Simulation summary

Within r²SCAN, In7RhGeO8 in #216 is found to have an elastic stiffness C11 of 234 GPa, an elastic stiffness C12 of 76.2 GPa and an elastic stiffness C44 of 38.6 GPa. the Mn-Pd-Ga compound MnPd3Ga in #15 was studied in r²SCAN, where its elastic stiffness C44 equals 62.0 GPa, its elastic stiffness C55 equals 35.4 GPa, its elastic stiffness C66 equals 66.4 GPa, its elastic stiffness C15 equals 23.8 GPa, its elastic stiffness C25 equals -26.1 GPa and its elastic stiffness C35 equals 8.9 GPa. Within r²SCAN, the Mg-Ag-Ga-Al compound Mg2AgGaAl in #11 is found to have an elastic stiffness C46 of 5.5 GPa. Within r²SCAN, CaLaRh2In4 in Amm2 is found to have an elastic stiffness C11 of 101 GPa, an elastic stiffness C12 of 79.5 GPa, an elastic stiffness C13 of 57.6 GPa, an elastic stiffness C22 of 118 GPa, an elastic stiffness C23 of 50.9 GPa and an elastic stiffness C33 of 110 GPa. Within r²SCAN, the Sc-Ni-Zn compound Sc6NiZn5 in #65 is found to have an elastic stiffness C11 of 165 GPa, an elastic stiffness C12 of 28.7 GPa, an elastic stiffness C13 of 67.1 GPa, an elastic stiffness C22 of 169 GPa, an elastic stiffness C23 of 63.9 GPa and an elastic stiffness C33 of 129 GPa. the Ho-Fe-Ga compound Ho2FeGa8 in #123 was studied in r²SCAN, where its elastic stiffness C11 equals 159 GPa, its elastic stiffness C12 equals 30.7 GPa, its elastic stiffness C13 equals 47.1 GPa, its elastic stiffness C33 equals 159 GPa, its elastic stiffness C44 equals 50.5 GPa and its elastic stiffness C66 equals 47.5 GPa. Ta2Nb4Mo in P-1 was studied in r²SCAN, where its elastic stiffness C45 equals -9.1 GPa, its elastic stiffness C46 equals -12.4 GPa and its elastic stiffness C56 equals 0.8 GPa. ZnMn3O7·3H2O in #148 was studied in r2SCAN+U+rVV10, where its elastic stiffness C15 equals -5.7 GPa.